trigonal Cu₂LaNaP₂ (space group P3̄m1) by HSE06 → computed bandgap 0.00 eV
Ir2Cd3H12 (space group P1) by HSE06 → computed bandgap 3.56 eV